ZrNiGe (P63mc, hexagonal), (11-20) surface, d_slab = 8.1 Å
functional: GGA-PBEsol
D(E) averaged from about 0.2 eV below to about 0.2 eV above EF: 0.634 states/eV per atom

La4YCu5 (P4/mmm, tetragonal), (110) surface, d_slab = 5.0 Å
functional: HSEsol
D(E) averaged from about 0.2 eV below to about 0.2 eV above EF: 0.897 states/eV per atom